Computed values

[r²SCAN] Rb2Li14Pb3O14 (No. 71): highest polar longitudinal frequency = 699 cm-1
[r2SCAN and r2SCAN+rVV10] cesium tetrachloroaurate(III) (CsAuCl4) (No. 15): highest polar longitudinal frequency = 362 cm-1
[r²SCAN] BaZrTeO6 (P-31c): highest polar longitudinal frequency = 706 cm-1
[r2SCAN+U and PBEsol+U] lutetium nickelate (LuNiO3) (No. 14): highest polar longitudinal frequency = 620 cm-1
[r²SCAN] PdB2O4 (No. 122): highest polar longitudinal frequency = 1181 cm-1
[r2SCAN+rVV10 and HSE06] KCuUSe3 (No. 63): highest polar longitudinal frequency = 224 cm-1
[r2SCAN and r2SCAN+rVV10] ordered Ba0.5Ca0.5Te (No. 166): highest polar longitudinal frequency = 207 cm-1
[r2SCAN+U and HSE06] Cu2CoO3 (No. 59): highest polar longitudinal frequency = 634 cm-1
[r2SCAN+U and HSE06] Li2Co(SO4)2 (P21/c): highest polar longitudinal frequency = 1249 cm-1
[r2SCAN and r2SCAN+rVV10] ZnAl2Te3Se (No. 1): highest polar longitudinal frequency = 361 cm-1
[r2SCAN and HSE06] Na2CuP2O7 (C2/c): highest polar longitudinal frequency = 1236 cm-1
[r2SCAN and r2SCAN+rVV10] lanthanum diarsenide (LaAs2) (No. 14): highest polar longitudinal frequency = 233 cm-1